Simulation summary

We ran DFT (r2SCAN) on MgZnS2 (space group I-42d) (at 600 K) and found that its frequency ω at which the normalized cumulative κ_L of 100 nm grains reaches 50% is 66 1/cm and its frequency ω at which the normalized cumulative κ_L of 100 nm grains reaches 90% is 151 1/cm.